Computed values

formula  case  theory  remark  electronic permittivity  experimental value
c-BN  at the r2SCAN+rVV10 geometry  r2SCAN meta-GGA  -  4.45  electronic permittivity = 4.5 (cubic, 300 K)
altaite (PbTe)  at the r2SCAN+rVV10 geometry  GGA-PBEsol  on the structure from r²SCAN+rVV10  29.3  electronic permittivity = 32.8